## AlZn₃Mg₂ (space group R-3m), -0.8% biaxial strain in the (0001) plane
HSE results
calculated band gap E_g: 0.0 eV

## Al₆RuTi (space group P4/mmm)
GGA-PBEsol results
wavenumber of the lowest-lying optical phonon at the Brillouin zone centre (negative if imaginary): 108.9 cm⁻¹

## Ta2W2Cu (space group I4/mmm)
LAK results
mean density of states in a window of roughly ±0.2 eV centred on E_F: 0.591 states/eV per atom

## Y6Si3TeS2 (space group C2/m)
rSCAN results
mean density of states in a window of roughly ±0.4 eV centred on E_F: 0.234 states/eV per atom